DFT results

Calculations on one H2 molecule in compacted amorphous SiO₂ (at the transition state in the bottleneck of one simulation cell, within a ring of 6 Si and 6 O, centered 1.82 Å from the nearest atom of the unperturbed glass, shortest contact H···O 2.25 Å) with r2SCAN+rVV10 (remark: the glass is a bond-switching model) yield a highest harmonic normal-mode frequency of the gas species with the glass network fixed of 4490 cm-1, a guest harm. vib. freq. (2nd highest, glass fixed) of 870 cm-1, a 3rd highest harmonic frequency of the guest (host atoms fixed) of 630 cm-1, a guest harm. vib. freq. (4th highest, glass fixed) of 580 cm-1 and a guest harm. vib. freq. (5th highest, glass fixed) of 360 cm-1.
Calculations on one H2 molecule in amorphous Si₄₆N₃₂C₂₆H₂₈ (SiCN:H, [H] = 21 at.%) (transition state at the bottleneck of one cell, ring of 6 Si, 4 C and 2 N atoms, centered 1.34 Å from the nearest atom of the unperturbed glass, shortest contact H–H 1.66 Å) with r2SCAN+rVV10 (remark: the glass is a bond-switching model; for the intact gas, which may also react with the glass) yield a highest harmonic normal-mode frequency of the gas species with the glass network fixed of 4310 cm-1, a guest harm. vib. freq. (2nd highest, glass fixed) of 1040 cm-1, a 3rd highest harmonic frequency of the guest (host atoms fixed) of 790 cm-1, a guest harm. vib. freq. (4th highest, glass fixed) of 650 cm-1 and a guest harm. vib. freq. (5th highest, glass fixed) of 570 cm-1.
Calculations on one Ne atom in BPSG with an atomic ratio B:P:Si = 3:2:14 (modeled as Si₂₈B₆P₄O₇₅) (TS structure at the bottleneck window of one cell, a ring made up of 5 Si, 1 B, 1 P and 7 O, centered 2.04 Å from the nearest atom of the guest-free glass, shortest contact r(Ne···O) = 2.45 Å) with r2SCAN+rVV10 (remark: the glass is a bond-switching model; the top is approximate, as no saddle converged) yield a highest harmonic normal-mode frequency of the gas species with the glass network fixed of 240 cm-1 and a guest harm. vib. freq. (2nd highest, glass fixed) of 140 cm-1.
With r2SCAN+rVV10, we obtain for one H2O molecule in a-SiO_x with x = 1.75 (simulation cell: Si₄₀O₇₀) (static structure, most stable location in one simulation box, center-to-nearest-atom distance in undisturbed glass: 2.71 Å, shortest contact: H···O 1.90 Å) (remark: the glass is a bond-switching model) a highest harmonic normal-mode frequency of the gas species with the glass network fixed of 3740 cm-1, a guest harm. vib. freq. (2nd highest, glass fixed) of 3670 cm-1, a 3rd highest harmonic frequency of the guest (host atoms fixed) of 1630 cm-1, a guest harm. vib. freq. (4th highest, glass fixed) of 580 cm-1, a guest harm. vib. freq. (5th highest, glass fixed) of 460 cm-1 and a guest harm. vib. freq. (6th highest, glass fixed) of 280 cm-1.
Calculations on one He atom in vitreous Si₄O₅N₂ (diffusion-path bottleneck for a single cell, surrounding ring of 7 Si, 1 N and 6 O, nearest atom of the undisturbed glass 1.94 Å from the centre, closest gas–glass pair He–O at 2.20 Å, evaluated at the transition state) with r2SCAN+rVV10 (remark: a learned potential made the glass) yield a highest harmonic normal-mode frequency of the gas species with the glass network fixed of 630 cm-1 and a guest harm. vib. freq. (2nd highest, glass fixed) of 290 cm-1.
Calculations on one Kr atom in vitreous HfSiO₄ (static structure, most stable location in one simulation box, center-to-nearest-atom distance in undisturbed glass: 2.77 Å, shortest contact: Kr···O 2.85 Å) with r2SCAN+rVV10 (remark: a learned potential made the glass) yield a highest harmonic normal-mode frequency of the gas species with the glass network fixed of 120 cm-1, a guest harm. vib. freq. (2nd highest, glass fixed) of 100 cm-1 and a 3rd highest harmonic frequency of the guest (host atoms fixed) of 60 cm-1.
With r2SCAN+rVV10, we obtain for one NO molecule in a-C:H with 36 at.% H (modeled as C₉₆H₅₄) (static structure, most stable location in one simulation box, center-to-nearest-atom distance in undisturbed glass: 2.84 Å, shortest contact: N···H 2.58 Å) (remark: the glass is a bond-switching model; the search can miss sites where the gas takes an electron or reacts) a highest harmonic normal-mode frequency of the gas species with the glass network fixed of 1860 cm-1, a guest harm. vib. freq. (2nd highest, glass fixed) of 100 cm-1, a 3rd highest harmonic frequency of the guest (host atoms fixed) of 90 cm-1, a guest harm. vib. freq. (4th highest, glass fixed) of 60 cm-1 and a guest harm. vib. freq. (5th highest, glass fixed) of 40 cm-1.
With r2SCAN+rVV10, we obtain for one H2O molecule in amorphous Si₃₆N₂₂C₂₈H₅₄ (SiCN:H, [H] = 39 at.%) (TS at the bottleneck of a single cell, center 2.03 Å from the nearest atom of the guest-free glass, closest contact d(H···H) = 1.46 Å) (remark: the glass is a bond-switching model; for the intact gas, which may also react with the glass) a highest harmonic normal-mode frequency of the gas species with the glass network fixed of 3800 cm-1, a guest harm. vib. freq. (2nd highest, glass fixed) of 3580 cm-1, a 3rd highest harmonic frequency of the guest (host atoms fixed) of 1600 cm-1, a guest harm. vib. freq. (4th highest, glass fixed) of 470 cm-1, a guest harm. vib. freq. (5th highest, glass fixed) of 320 cm-1 and a guest harm. vib. freq. (6th highest, glass fixed) of 240 cm-1.
With r2SCAN+rVV10, we obtain for one H2O molecule in non-crystalline SiO₂ with 1 mol of OH per 6 mol of Si (simulation cell Si₃₆O₇₅H₆) (static structure, most stable location in one simulation box, center-to-nearest-atom distance in undisturbed glass: 2.45 Å, shortest contact: O···H 1.73 Å) (remark: the glass is a bond-switching model) a guest harm. vib. freq. (7th highest, glass fixed) of 190 cm-1, a guest harm. vib. freq. (8th highest, glass fixed) of 150 cm-1 and a guest harm. vib. freq. (9th highest, glass fixed) of 130 cm-1.
With r2SCAN+rVV10, we obtain for one H2 molecule in hydrogenated amorphous silicon nitride (a-SiN:H, 20 at.% H, Si₄₄N₆₂H₂₆ supercell) (at one cell's bottleneck, in a ring of 6 Si and 6 N atoms, centred 1.23 Å from the nearest atom of the undisturbed glass, closest contact H to H 1.65 Å, at the transition state) (remark: the glass is a bond-switching model) a highest harmonic normal-mode frequency of the gas species with the glass network fixed of 4460 cm-1, a guest harm. vib. freq. (2nd highest, glass fixed) of 1080 cm-1, a 3rd highest harmonic frequency of the guest (host atoms fixed) of 640 cm-1, a guest harm. vib. freq. (4th highest, glass fixed) of 610 cm-1 and a guest harm. vib. freq. (5th highest, glass fixed) of 420 cm-1.
With r2SCAN+rVV10, we obtain for one H2O molecule in vitreous Ta₃N₅ (static structure, most stable location in one simulation box, center-to-nearest-atom distance in undisturbed glass: 2.25 Å, shortest contact: H···N 1.71 Å) (remark: a learned potential made the glass; for the intact gas, which may also react with the glass) a guest harm. vib. freq. (7th highest, glass fixed) of 380 cm-1, a guest harm. vib. freq. (8th highest, glass fixed) of 270 cm-1 and a guest harm. vib. freq. (9th highest, glass fixed) of 210 cm-1.
Calculations on one N2 molecule in vitreous ZrO₂ (at the transition state in the bottleneck of one simulation cell, within a ring of 5 Zr and 5 O, centered 1.2 Å from the nearest atom of the unperturbed glass, shortest contact N···O 2.21 Å) with r2SCAN+rVV10 (remark: a learned potential made the glass; bonds of the glass change; for the intact gas, which may also react with the glass) yield a highest harmonic normal-mode frequency of the gas species with the glass network fixed of 2240 cm-1, a guest harm. vib. freq. (2nd highest, glass fixed) of 400 cm-1, a 3rd highest harmonic frequency of the guest (host atoms fixed) of 360 cm-1, a guest harm. vib. freq. (4th highest, glass fixed) of 340 cm-1 and a guest harm. vib. freq. (5th highest, glass fixed) of 260 cm-1.